Simulation summary

At the r²SCAN level, MgCu4As2 in R-3m shows a volume per atom of 14.8 Å³/atom.